Computed values

RbCo2TaS4 in Cm / r2SCAN+rVV10 / largest atomic moment 1.73 μB / magnetisation 0.00 T / lead of parallel spins over the best other order -17 meV per magnetic atom
LiAgMnTe2 in Fdd2 / DFT-r2SCAN / largest atomic moment 4.33 μB / magnetisation 0.00 T / lead of parallel spins over the best other order -73 meV per magnetic atom